Simulation summary

Task: estimate the LAK on r2SCAN geometries result for an O atom (bonded to 1 Ga and 2 Zn; 2.30 Å from the defect) at an O vacancy (charge +2; the missing O was bonded to 2 Ga and 2 Zn; nearest metals Ga at 2.2 Å, Zn at 2.4 Å, Ga at 2.4 Å, Zn at 2.7 Å and Zn at 2.8 Å) in amorphous Ga-Zn oxide (Ga:Zn = 2:1) (remark: such values missed their lab check; a learned potential made the glass).
Answer: NQCC C_Q for ¹⁷O 5.12 MHz

Q: What does LAK on r2SCAN geometries give for an O atom (bonded to 2 In and 1 Ga; to 3 In and 1 Ga without the defect; 2.56 Å from the defect) at an O vacancy holding one H (charge +1; as H on metal; the missing O was bonded to 4 In; nearest metals In at 2.0 Å, In at 2.5 Å, In at 2.6 Å, In at 3.4 Å and In at 4.2 Å) in amorphous indium gallium zinc oxide with an atomic ratio of In:Ga:Zn = 10:1:1 (remark: such values missed their lab check; a learned potential made the glass)?
A: The NQCC C_Q for ¹⁷O is 2.91 MHz.

Task: estimate the HSE06 on r2SCAN geometries result for an O atom (bonded to 1 Ga and 3 Zn; 2.79 Å from the defect) at an O vacancy holding one H (charge -1; as H on metal; the missing O was bonded to 2 Ga and 1 Zn; nearest metals Ga at 1.4 Å, Ga at 1.6 Å, Zn at 1.7 Å, Zn at 3.2 Å and Zn at 3.3 Å) in amorphous Ga-Zn oxide (Ga:Zn = 1:5) (remark: such values missed their lab check; a learned potential made the glass; it may ionize in a larger cell; metals trap two of the electrons, and in HSE06 such forms are almost never as stable as charge +1).
Answer: NQCC C_Q for ¹⁷O 3.26 MHz

Q: What does DFT (r2SCAN) give for an O atom (bonded to 2 In and 2 Zn; 3.13 Å from the defect) at an O vacancy holding one H (charge +1; as H on metal; the missing O was bonded to 4 Zn; nearest metals Zn at 1.9 Å, Zn at 1.9 Å, Zn at 2.4 Å, Zn at 3.1 Å and Zn at 3.2 Å) in amorphous ternary oxide containing indium and zinc in a mole ratio of 1 to 2 (remark: such values missed their lab check; a learned potential made the glass)?
A: The NQCC C_Q for ¹⁷O is -3.11 MHz and the quadrupolar asymmetry is 0.70.

Task: estimate the LAK on r2SCAN geometries result for an O atom (bonded to 4 In at 2.07 to 2.22 Å) in amorphous ternary oxide containing indium and zinc in a mole ratio of 2 to 1 (defect-free, quenched sample 4) (remark: such values missed their lab check; a learned potential made the glass; the sign means little, as η is near 1).
Answer: NQCC C_Q for ¹⁷O 1.22 MHz

Q: What does LAK on r2SCAN geometries give for an O atom (bonded to 2 Ga and 1 Zn; 3.76 Å from the defect) at interstitial H (charge -1; as a hydroxyl; nearest metals Ga at 2.4 Å, Ga at 2.6 Å, Zn at 2.6 Å, Ga at 2.7 Å and Zn at 2.9 Å) in amorphous ternary oxide containing gallium and zinc in a mole ratio of 5 to 1 (remark: such values missed their lab check; a learned potential made the glass; metals trap two of the electrons; includes a lasting rearrangement of the glass)?
A: The NQCC C_Q for ¹⁷O is 4.68 MHz.

Task: estimate the DFT (r2SCAN) result for an O atom (bonded to 2 Ga and 2 Zn; 3.63 Å from the defect) at an O vacancy holding two H (charge 0; as two H on metals; the missing O was bonded to 2 In, 1 Ga and 1 Zn; nearest metals Zn at 2.1 Å, In at 2.2 Å, Ga at 2.3 Å, In at 2.4 Å and In at 3.3 Å) in amorphous In-Ga-Zn oxide (In:Ga:Zn = 1:2:1) (remark: such values missed their lab check; a learned potential made the glass).
Answer: NQCC C_Q for ¹⁷O 1.75 MHz and quadrupolar asymmetry 0.79

Task: estimate the HSE06 on r2SCAN geometries result for an O atom (bonded to 3 Ga; 3.56 Å from the defect) at an O vacancy holding two H (charge +2; as one H on metal and a hydroxyl; the missing O was bonded to 3 Ga; nearest metals Ga at 1.7 Å, Ga at 2.1 Å, Ga at 2.9 Å, Ga at 3.3 Å and Ga at 3.4 Å) in amorphous Ga2O3 (remark: such values missed their lab check; a learned potential made the glass).
Answer: NQCC C_Q for ¹⁷O -5.49 MHz

Q: What does HSE06 on r2SCAN geometries give for an O atom (bonded to 1 Ga and 2 Zn; 2.63 Å from the defect) at interstitial H (charge +1; as a hydroxyl; nearest metals Ga at 2.2 Å, Zn at 2.3 Å, Zn at 2.3 Å, Zn at 2.7 Å and Zn at 2.8 Å) in amorphous In-Ga-Zn oxide (In:Ga:Zn = 1:3:6) (remark: such values missed their lab check; a learned potential made the glass; includes a lasting rearrangement of the glass)?
A: The NQCC C_Q for ¹⁷O is 3.70 MHz.

Task: estimate the LAK on r2SCAN geometries result for an O atom (bonded to 2 In and 1 Ga; 3.60 Å from the defect) at an O vacancy (charge 0; the missing O was bonded to 3 In and 1 Ga; nearest metals In at 1.7 Å, Ga at 1.8 Å, In at 2.2 Å, In at 2.6 Å and Ga at 3.0 Å) in amorphous ternary oxide containing indium and gallium in a mole ratio of 1 to 1 (remark: such values missed their lab check; a learned potential made the glass).
Answer: NQCC C_Q for ¹⁷O 4.20 MHz

Q: What does HSE06 on r2SCAN geometries give for an O atom (bonded to 1 Ga and 2 Zn; 1.92 Å from the defect) at interstitial H (charge +1; as a hydroxyl; nearest metals Ga at 2.4 Å, Zn at 2.5 Å, In at 2.6 Å, In at 2.8 Å and Zn at 3.4 Å) in amorphous indium gallium zinc oxide with an atomic ratio of In:Ga:Zn = 1:4:1 (remark: such values missed their lab check; a learned potential made the glass)?
A: The NQCC C_Q for ¹⁷O is -2.80 MHz.

Task: estimate the HSE06 on r2SCAN geometries result for an O atom (neighbours Ga at 1.84 Å (which has 4 O), Ga at 1.85 Å (4 O), Zn at 1.93 Å (4 O); 3.76 Å from the defect) at an O vacancy (charge +2; the missing O was bonded to 2 Ga and 1 Zn; nearest metals Ga at 1.9 Å, Zn at 2.0 Å, Ga at 2.7 Å, Ga at 3.3 Å and Zn at 3.4 Å) in amorphous ternary oxide containing gallium and zinc in a mole ratio of 1 to 1 (remark: such values missed their lab check; a learned potential made the glass).
Answer: NQCC C_Q for ¹⁷O 4.34 MHz and quadrupolar asymmetry 0.12